Simulation summary

Task: estimate the r2SCAN+rVV10 result for the reaction Mo(CO)6 → Mo(CO)5* + CO* at a full inhibitor layer of iodoethane (bound by EtI → C2H5* + I*; 1.7 per nm²) on clean (100)-oriented TiN surface (1.78 nm² cell) (remark: not checked against measurements; the inhibitors move aside, over an unknown barrier).
Answer: energy of the transition state with respect to the separated reactants -0.45 eV and increase in TS energy caused by the inhibitor, relative to the uninhibited surface, each at its best site 0.64 eV

Task: estimate the HSE06-D3(BJ)//r2SCAN+rVV10 result for the reaction Hf(NMe2)4 → HfC8H24N4(H)* (in which the surface's O-H bond parts, with what it took from the surface in brackets; Hf(NMe2)4 = tetrakis(dimethylamido)hafnium) at a full inhibitor layer of CF3C2H4SH (bound by CF3C2H4SH + OH* → C3H4SF3* + H2O; 3.3 per nm²) on amorphous HfO2 with 6.7 OH per nm² (1.19 nm² cell) (remark: not checked against measurements; from a constrained structure, not a true saddle; one patch of a glass that a learned potential made).
Answer: energy of the transition state with respect to the separated reactants -0.39 eV and Ea from the adsorbed state 0.42 eV

Q: What does rev-vdW-DF2//r2SCAN+rVV10 give for the reaction Ru(tmm)(CO)3 → Ru(CO)3* + tmm* (Ru(tmm)(CO)3 = tricarbonyl(trimethylenemethane)ruthenium) at a full inhibitor layer of 1,2,4-triazole (bound by triazole → C2H2N3* + ½ H2; 5.4 per nm²) on bare Cu(111) (1.48 nm² cell) (remark: not checked against measurements; a lower path may exist; from a constrained structure, not a true saddle; the inhibitors move aside, over an unknown barrier)?
A: The energy of the transition state with respect to the separated reactants is 1.90 eV, the Ea from the adsorbed state is 2.31 eV and the increase in TS energy caused by the inhibitor, relative to the uninhibited surface, each at its best site is 1.90 eV.

Q: What does r2SCAN+rVV10 give for the reaction LaCp3 → C15H14La* + H* (by C-H scission; LaCp3 = tris(cyclopentadienyl)lanthanum) at a full inhibitor layer of butanethiol (bound by BuSH → C4H9S* + ½ H2; 6.1 per nm²), less one molecule per cell, on pristine W(110) (1.48 nm² cell) (remark: not checked against measurements; the inhibitors move aside, over an unknown barrier; the reference layer relaxed to a lower form; the top may be a constrained point on the way into the layer)?
A: The energy of the transition state with respect to the separated reactants is 3.18 eV and the increase in TS energy caused by the inhibitor, relative to the uninhibited surface, each at its best site is 6.67 eV.

Task: estimate the optB88-vdW//r2SCAN+rVV10 result for the reaction [C4H9Si]H* + Hf(NMe2)4 → [C4H9Si]Hf(NMe2)3* + HNMe2 (Hf(NMe2)4 = tetrakis(dimethylamido)hafnium) at a full inhibitor layer of butylsilane (bound by SiH3(nBu) → SiC4H10* + H2; 6.3 per nm²), less one molecule per cell, on pristine Ru(0001) (1.57 nm² cell) (remark: not checked against measurements; from a constrained structure, not a true saddle; the reference layer relaxed to a lower form).
Answer: energy of the transition state with respect to the separated reactants 7.41 eV and Ea from the adsorbed state 8.25 eV

Task: estimate the optB88-vdW//r2SCAN+rVV10 result for the reaction O-H* + CoCp(CO)2 → O-Co(CO)2* + CpH (CoCp(CO)2 = dicarbonyl(cyclopentadienyl)cobalt) at a full inhibitor layer of bis(dimethylamino)dimethylsilane (bound by SiMe2(NMe2)2 + H* → SiC4H12N* + C2H7N; 2.1 per nm²) on amorphous SiO2 surface with an OH density of 4.1 nm⁻² (1.45 nm² cell) (remark: not checked against measurements; one patch of a glass that a learned potential made; the slab has a lower form).
Answer: energy of the transition state with respect to the separated reactants 1.32 eV, Ea from the adsorbed state 2.17 eV, increase in TS energy caused by the inhibitor, relative to the uninhibited surface, each at its best site 0.52 eV, energy of the adsorbed products relative to the separated reactants 0.52 eV and reaction energy to the fully separated products, referenced to the separated reactants 1.60 eV